Calculated properties

crystal	symmetry	theory	volume per atom [Å^3/atom]
Ga2PtCoTe6	P2_1/m	r2SCAN+rVV10	26.7